Simulation summary

r2SCAN+rVV10 run on C₁₈H₂₄N₆O₆S₂ [P1̄, no. 2] finished: splitting of the top two valence bands = 0.45 eV